Zr3Hf2TiGe2P in Amm2; r2SCAN; average distance from Hf to its 12 nearest neighbors 2.986 Å
HfTi3Pt6Ni6 in Fmm2; r2SCAN; average distance from Hf to its 12 nearest neighbors 2.708 Å